Simulation summary

Task: estimate the r²SCAN on r²SCAN+rVV10 geometries result for a surface Ga atom (bonded to 3 N, and to In of the adsorbate; 0.1 Å above the adsorbate-free surface's top heavy atom) beside reacted InMe3 (split into CH3In (on Ga and N), CH3 (on N) and CH3 (on Ga)) on bare GaN(10-10) (coverage 1.01 per nm²) (remark: other products may be lower).
Answer: Bader charge on Ga in the ground state 1.22 e and Bader charge of Ga with the core hole (hole charge included) 1.34 e

Task: estimate the r²SCAN on r²SCAN+rVV10 geometries result for a surface Ga atom (bonded to 3 O, and to Cl of the adsorbate; 1.3 Å below the adsorbate-free surface's top heavy atom) beside reacted Si2Cl6 (split into Cl5Si2 (on O) and Cl (on Ga)) on amorphous InGaZnO4 with 6.9 OH per nm² (coverage 0.86 per nm²) (remark: one small patch, and a learned potential made the glass; the surface is metastable, as it has a lower form; other products may be lower).
Answer: Bader charge on Ga in the ground state 1.82 e and Bader charge of Ga with the core hole (hole charge included) 2.19 e